{"compound": "amorphous Si3N4 with 4.3 NH2 and 4.3 NH per nm²", "system": "(cyclopentadienyl)trimethoxohafnium adsorbed on a full inhibitor layer of acetic acid (bound by AcOH + NH2* → C2H3O2* + NH3; 4.3 per nm²), 1.16 nm² cell", "method": "r²SCAN+rVV10", "remark": "one patch of a glass that a learned potential made; the slab has a lower form", "nearest-neighbour distance from the molecule's Hf to inhibitor O [angstrom]": 2.48, "precursor Hf height relative to the top of the undisturbed layer (highest heavy atom) [angstrom]": 1.0, "total Bader charge of the adsorbed molecule [e]": -0.01}
{"compound": "amorphous SiO2 with 4.1 OH per nm²", "system": "HfCl4 adsorbed on a full inhibitor layer of acetic acid (bound by AcOH + OH* → C2H3O2* + H2O; 3.4 per nm²), 1.45 nm² cell", "method": "r²SCAN+rVV10", "remark": "one patch of a glass that a learned potential made; the slab has a lower form", "nearest-neighbour distance from the molecule's Hf to inhibitor O [angstrom]": 2.26, "precursor Hf height relative to the top of the undisturbed layer (highest heavy atom) [angstrom]": -0.5, "total Bader charge of the adsorbed molecule [e]": -0.06}